First-principles data

Experimentally, SnO2 (tetragonal, P42/mnm) at ambient pressure has a band gap of 3.54 eV (300 K). rutile stannic oxide (at 1.5 GPa) was studied in vdW-DF-cx, where its theoretical energy gap equals 0.32 eV.
Within LDA, ScAlN2 [P-4m2] (-0.75% biaxial strain in the (100) plane) is found to have a hole effective mass (harmonic mean over directions) of 1.857 m₀.
In experiments on Ge (Fd-3m), the bulk modulus is 75 GPa (diamond, 300 K). diamond-cubic Ge [Fd-3m] was studied in PBE, where its B0 equals 59 GPa.
Within r2SCAN, β-tin [I41/amd, No. 141] (+2.4% biaxial strain in the (001) plane) is found to have a lowest optical-branch frequency at the BZ center (negative for an imaginary mode) of 42.77 cm^-1.